First-principles data

## Ti₆PdSn in Pm-3
GGA-PBEsol results
heat of formation: -0.36 eV per atom